Be₂Tc [Fd3̄m]
functional: linear response in r²SCAN
e-ph coupling parameter λ from the r²SCAN meta-GGA: 0.48

NaCa3N [P63/mmc]
functional: r²SCAN+rVV10
volume per atom: 29.8 A^3/atom

AlGeTe [R-3m]
functional: r²SCAN+D4
heat of formation: -0.33 eV per atom

osmium digermanide (OsGe₂) [C2/m]
functional: DFT (r2SCAN)
magnetic moment: 0.00 μB/atom

La4GeI5 [C2/m]
functional: DFT (PBEsol)
heat of formation: -1.34 eV per atom

K2NiS2 [Cmc21]
functional: r²SCAN+rVV10
volume per atom: 22.8 A^3/atom

magnesium sulfate (MgSO₄) [I4₁/amd]
functional: DFT (r2SCAN)
static k value: 9.6
experiment: MgSO4 (phase not stated): static permittivity = 8.2 (293 K, at 500 kHz)

Sr₃Sb₂O₂Te₄ [C2/m]
functional: r²SCAN+rVV10
density: 5.47 g cm⁻³
energy relative to competing phases: 44 meV per atom
cohesive energy per atom: 4.05 eV per atom

t-barium tetrafluorostannate
functional: hybrid DFT (HSE06)
calculated minimum direct band gap: 4.62 eV

Sr2AgBiS4 [Cmmm]
functional: DFT (r2SCAN)
remark: without LO-TO splitting
maximum zone-center phonon frequency (no LO-TO splitting): 276 cm-1

PmTiSbO6 [P312]
functional: DFT (r2SCAN)
remark: 4f moments left out
magnetic moment: 0.00 μB/atom

La4Bi2S9 [Pnma]
functional: r²SCAN+rVV10
volume per atom: 24.6 A^3/atom

IrVSi [Pnma]
functional: time-dependent r²SCAN
energy of the dominant peak in the electron energy-loss spectrum from time-dependent DFT: 23.3 eV

AgPd₃Sc [Cmmm]
functional: DFT (r2SCAN)
heat of formation: -0.67 eV per atom

TaSeS [P6₃mc]
functional: DFT (LDA)
volume per atom: 19.1 A^3/atom

rhombohedral double perovskite BiBa₂SbO₆
functional: hybrid DFT (HSE06)
heat of formation: -2.04 eV per atom

Au2HfIn [Fm-3m]
functional: anisotropic Eliashberg theory in PBEsol
superconducting transition temperature from anisotropic Eliashberg theory: 0.3 K

KBaSb [P-62m]
functional: a calculation of effective masses (r²SCAN on HSE06's structure, without spin-orbit coupling)
direction-averaged hole mass: 0.508 m0
electron DOS mass: 0.372 m0
m*_e along the lightest axis: 0.179 m0
heaviest principal electron mass: 0.611 m0
CB to CB+1 separation ΔE at the CBM k-point: 0.74 eV
hole density-of-states effective mass: 0.932 m0

indium selenide bromide (InSeBr) [P2₁/m]
functional: r²SCAN+rVV10
density: 5.35 g cm⁻³
cohesive energy per atom: 3.09 eV per atom
experiment: InSeBr (CdCl2 type, R-3m): density = 5.11 g/cm³ (experimental density, not X-ray)

BiLaOSe₂ [P4/nmm]
functional: hybrid DFT (HSE06)
calculated bandgap: 1.05 eV

glaserite tripotassium sodium disulfate
functional: DFT (r2SCAN)
static k value: 7.4

CaY2C6 [C2/m], compare: mixture
functional: LDA against the same mixture
ΔE_LDA vs. competing-phase mixture: 126 meV per atom

SnCrKSe₄ [Pm]
functional: r²SCAN+rVV10
electron DOS mass: 0.75 m0
m*_e along the lightest axis: 0.33 m0
heaviest principal electron mass: 2.84 m0
CB to CB+1 separation ΔE at the CBM k-point: 1.34 eV
hole density-of-states effective mass: 3.38 m0
smallest principal effective mass of holes: 0.40 m0

Cu2In2SiS6 [Cc]
functional: self-consistent phonons (a learned potential corrected by r²SCAN, on DFT's structure as the potential relaxed it when warm)
vibrational free energy F_vib at T = 300 K (SCPH, r²SCAN-corrected ML potential): -12.1 meV per atom
mean atomic volume at 300 K by SCPH with an r²SCAN-corrected machine-learned force field: 21.03 A^3/atom
anharmonicity measure σ at 300 K from SCPH with an r2SCAN-corrected potential: 0.28
degree of anharmonicity σ at 300 K from SCPH with a machine-learned potential corrected to r2SCAN, neglecting zero-point vibrations: 0.29

PdBaS₂ [Cmcm]
functional: r²SCAN, of the electrons alone, at long wavelengths
refr. index: 2.615
n_max − n_min: 0.673

LT-PtTiGe
functional: DFT (r2SCAN)
density: 9.97 g cm⁻³
energy relative to competing phases: -234 meV per atom
cohesive energy per atom: 5.71 eV per atom

tantalum oxyphosphate (TaO(PO₄)) [P4₁]
functional: r²SCAN, of the electrons alone, at long wavelengths
refr. index: 1.892
n_max − n_min: 0.178

Be₂ThGe₂ [P3̄m1]
functional: DFT (r2SCAN)
volume per atom: 18.6 A^3/atom

KMgPO4 [Pna21]
functional: r²SCAN+rVV10
remark: without LO-TO splitting
maximum zone-center phonon frequency (no LO-TO splitting): 1143 cm-1

V₂BaTl₂Rb₂O₈ [R3̄m]
functional: r²SCAN+rVV10
calculated minimum direct band gap: 3.99 eV

BiBa₂SbI₂ [P4̄m2]
functional: r²SCAN+rVV10
density: 6.29 g cm⁻³
cohesive energy per atom: 3.63 eV per atom
D(E_F): 0.09 per eV per atom

copper zinc silicon selenide (Cu₂ZnSiSe₄) [I4̄], carriers: holes
functional: a calculation of masses (PBEsol's bands fitted to HSE06's, with spin-orbit coupling)
assured hole Fermi surface complexity factor (HSE06): 0.8
HSE06 minimum direct VB1–VB2 splitting near the VBM: 0.01 eV